First-principles data

## β-Si₃N₄(0001) (6.0 NH₂/nm², 6.0 NH/nm²), Se atom (in HSe, which has no bond to the surface; bonded to H; accepting 4 H bonds from N) of reacted H2Se (split into HSe (with no bond to the surface) and H (on N)), surface coverage 0.67 nm⁻²
r2SCAN ΔSCF on r2SCAN+rVV10 geometries results
remark: its lab check passed, but had no case like this; its calibration, in a metal, may not carry over; other products may be lower
BE(Se 3d5/2) relative to E_vac of the surface prior to adsorption (single-line experimental calibration): 56.95 eV